Computed values

crystal, symmetry, case, functional, remark, electron work function [eV]
BaGe2Mg2Zn2(11-20) slab, No. 166, 8.9 Å film, PBEsol, -, 3.55
Co2LaZn5, -, "(010) film, about 7 Å thick (on the ordered crystal's own axes), with Cd for the outermost Zn", PBEsol, -, 3.94
BiMg8(100) slab, No. 139, 14.6 Å film, r2SCAN+SOC, -, 3.50
Ti4SnN2O, P-6m2, "(11-20) surface, 7.6 Å film", PBEsol, -, 3.50
PdNi3, P4/mmm, "(110) surface, 5.5 Å film", BLYP+SOC, -, 4.66
BFeTa(10-10) slab, No. 189, 5.1 Å film, r2SCAN, doubtful, 3.80
MnSbTi(001) slab, No. 129, 12.1 Å film, GAM, -, 3.41
Si5C3, P3m1, "(11-20) surface, 4.8 Å film", r2SCAN, -, 4.65
SiTaZr(100) slab, No. 129, 7.6 Å film, r2SCAN+SOC, -, 4.02
GeMn2SiY, -, "(100) film, about 8 Å thick", LDA, -, 4.42
Fe7Mn(100) slab, No. 139, 7.9 Å film, r2SCAN, doubtful, 4.66
In2SSe, -, "neutral In vacancy defect (next to 1 In, 2 S and 1 Se) in a sheet, 32-atom cell", r2SCAN, doubtful, 6.22
CaIn4Zn, -, "(110) film, about 13 Å thick (on the ordered crystal's own axes)", HSE06, -, 3.63
Cu2Mg3PdY3(10-10) slab, No. 189, 6.4 Å film, r2SCAN, -, 2.99
CN2Nb6(10-10) slab, No. 162, 18.4 Å film, rev-vdW-DF2, -, 3.90
Ga4PtY(110) slab, No. 63, 8.1 Å film, PBEsol, -, 3.87
ScZr2Bi, Cmcm, "(001) surface, 6.4 Å film", PBEsol, -, 3.60
AuHfIn(001) slab, No. 63, 6.8 Å film, r2SCAN, -, 3.72
Ag4Au5Zn4(110) slab, No. 87, 21.3 Å film, r2SCAN, -, 4.06
Zn3Zr(0001) slab, No. 194, 4.3 Å film, r2SCAN+SOC, -, 4.41
Ru12W(001) slab, No. 204, 3.6 Å film, HISS, -, 4.74
Ba4In2O(001) slab, No. 141, 7.6 Å film, r2SCAN, -, 2.46
GeMo4Si2V(101) slab, No. 140, 6.5 Å film, HSEsol, -, 4.37
C2Nb3P2Ti(11-20) slab, No. 156, 6.5 Å film, r2SCAN, -, 4.12